DFT results

| crystal | symmetry | system | theory | remark | result |
|---|---|---|---|---|---|
| hexagonal Mg₂RhAl₃ | P6₃/mmc | - | PBEsol | - | compression modulus 96 GPa |
| hexagonal Au₂SnBi(11-20) slab | P-6m2 | thickness t = 8.9 Å | r2SCAN | - | work function Φ 4.41 eV |
| tetragonal Mg₄MnPd₅(110) slab | P4/mmm | thickness t = 4.3 Å | r2SCAN | not the ground state; doubtful | N(E) within ~0.2 eV of EF 0.356 states/eV per atom |
| tetragonal Zr₂NbSi₂ | P4/mbm | neutral interstitial H (Hᵢ), supercell size: 30 atoms | r2SCAN | - | displacement d_max of the most displaced host atom 0.039 Å |
| tetragonal Sc₅CoNi₄(110) slab | P4/mmm | thickness t = 6.6 Å | HISS | - | N(E) within ~0.2 eV of EF 0.332 states/eV per atom; DOS spin polarization near EF 12.36 %; largest on-site spin moment 1.653 Bohr magnetons |
| rhombohedral Ba₂AuP | R-3m | - | MACE-MPA-0 (machine-learned potential) | - | formation energy per atom -0.87 eV atom⁻¹ |
| hexagonal Mg₃Pd₂AuGa₃ | P-62m | - | HSE06 | doubtful | N(E) within ~0.4 eV of EF 0.250 states/eV per atom |
| perovskite barium hafnium sulfide(001) slab | - | thickness t = 6.9 Å | PBEsol | doubtful: the cells may differ in a second way, such as a distortion that only some of them made, so their differences needn't come from the stated change | ionisation energy 6.01 eV |
| YHBrI | - | ultrathin sheet | HSE06 | - | computed maximum gap around the Fermi energy 4.422 eV; computed ε(lowest unoccupied) − ε(highest occupied) 4.422 eV |
| orthorhombic InAlO₃(100) slab | Pnma | thickness t = 7.9 Å | r2SCAN | - | γ_surf 1.64 J m⁻² |
| tetragonal LaHf₂Pd₉ | P4/mmm | - | r2SCAN+SOC | - | N(E) within ~0.4 eV of EF 0.128 states/eV per atom |
| Co3CuAl3 | R3m | Hg substituting for Al (next to 6 Al and 6 Co), 8.33% Hg | optPBE-vdW | - | N(E) within ~0.4 eV of EF 0.768 states/eV per atom; DOS spin polarization near EF -38.10 %; largest on-site spin moment 1.653 Bohr magnetons |